Calculated properties

formula	symmetry	case	method	remark	result
Li2CoSnS4	Pc	-	HSE	-	unit cell dimension a 6.385 Å; lattice parameter b 6.743 Å; lattice parameter c 10.21 Å
RaSr2F6	I4/mmm	-	r2SCAN+rVV10	doubtful	reciprocal of the direction-averaged inverse hole effective mass 3.341 m0
monoclinic Cu2HfSe3	P2_1/m	2D slab, 1 layer	rVV10	-	calculated VBM–CBM gap 0.36 eV
Sc5Co	C2/m	(100) surface, 15.2 Å film	GGA-PBEsol	-	E_surf 1.17 J m⁻²
tetragonal Sr3Mg2(110) surface	P4/mmm	11.8 Å film	GGA-PBEsol	-	E_surf 0.50 J m⁻²
Sc5AsSe5	C2/m	-	GGA-PBEsol	-	ΔHf -1.71 eV per atom
Ag3Cu	P-6m2	(11-20) surface, 8.4 Å film	HSE	-	work function φ 4.02 eV
monoclinic NbW3S8	Pm	-	r2SCAN+D3(BJ)	-	ΔHf -1.07 eV per atom
YInBi2	-	(110) thin film, about 9 Å thick	HSE	-	calculated VBM–CBM gap 0.00 eV
tetragonal YAg2Si2	I4/mmm	Si_Ag^{×}, 25-atom cell, from the pure elements	MS-PBEl	doubtful: it includes the strain energy of another functional's geometry	ΔEf 1.56 eV
cubic PdPS (palladium phosphide sulfide)	P2_13	Vac_S^{×}, 24-atom cell	r²SCAN	-	maximum atomic displacement in the host lattice 0.232 Å
trigonal Hf3Ta2NbN6	P3m1	O_N (site 4 of 6), 1 in 24	HSE	-	electronic density of states near the Fermi level (within about 0.4 eV) 0.233 states/eV per atom